DFT results

r²SCAN+rVV10 gives K4Y3ThS8 (R-3m) a volume of 25.8 Å³/atom.
DFT-r2SCAN gives Ca4PdIn3 (P4/mmm) a volume of 26.4 Å³/atom.
DFT-r2SCAN predicts that Ni2Ir2Cu (P-1) has a volume of 12.3 Å³/atom.
r²SCAN+rVV10 gives Cs3Nb2Br9 (P63/mmc) a volume of 33.1 Å³/atom.
DFT-r2SCAN gives YCmO4 (R-3m) a volume of 12.9 Å³/atom.
DFT-r2SCAN predicts that CaCu2Ga (R-3m) has a volume of 18.9 Å³/atom.
r²SCAN+U+rVV10 predicts that NaWCl6 (C2/c) has a volume of 25.4 Å³/atom.
DFT-r2SCAN gives Sr5Al2Sn7 (C2/m) a volume of 31.3 Å³/atom.
r²SCAN+U+rVV10 gives RbAgMnCl6 (C2) a volume of 29.2 Å³/atom.
DFT-r2SCAN predicts that Pd2Te (Pnma) has a volume of 19.0 Å³/atom.
DFT-r2SCAN predicts that V3Al (P4/mmm) has a volume of 14.2 Å³/atom.
DFT-r2SCAN gives YRhAl3 (Pnma) a volume of 18.6 Å³/atom.
DFT-r2SCAN gives Ba6RhPt2Au (R3) a volume of 39.4 Å³/atom.
DFT-r2SCAN predicts that La6CoIrSn2 (C2/m) has a volume of 32.0 Å³/atom.
DFT-r2SCAN gives La4Ir3Ga (Pmm2) a volume of 24.9 Å³/atom.
r²SCAN+rVV10 gives C11H12ClNO4 (P-1) a volume of 9.3 Å³/atom.
DFT-r2SCAN gives La5Si2 (C2/c) a volume of 32.1 Å³/atom.
DFT-r2SCAN predicts that U4PdGa12 (Im-3m) has a volume of 18.8 Å³/atom.
DFT-r2SCAN predicts that Na2GdF6 (P321) has a volume of 12.5 Å³/atom.
DFT-r2SCAN gives Pd5Cu4Au4 (I4/m) a volume of 14.7 Å³/atom.
DFT-r2SCAN gives Sc3Mg3PdGe2 (P-62m) a volume of 19.2 Å³/atom.
DFT-r2SCAN gives La2Rh2Pd4B (P4/mmm) a volume of 16.9 Å³/atom.
r²SCAN+rVV10 predicts that AlSb2S4Cl (C2/m) has a volume of 22.7 Å³/atom.
DFT-r2SCAN predicts that ZrNbAl4 (F-43m) has a volume of 16.6 Å³/atom.